| Compound | Space group | System | Theory | Remark | ¹³C hyperfine A-tensor eigenvalue closest to zero [MHz] | Principal ¹³C hyperfine coupling constant of intermediate magnitude [MHz] | ¹³C hyperfine principal value A$_{zz}$ (largest in magnitude) [MHz] | Core-polarization correction to the ¹³C Fermi-contact hyperfine coupling [MHz] |
|---|---|---|---|---|---|---|---|---|
| 4H-carborundum | #186 | Si$_{\mathrm{i}}$ defect, 4H polytype, charge +3, spin 1/2, about C3v symmetry, nucleus: C with 4 Si at 1.82 to 1.90 Å, 4.1 Å from the atom with the most spin, mean of 3 alike | HSE | this charge is never the stable one | 22.8 | 22.9 | 30.1 | -2.01 |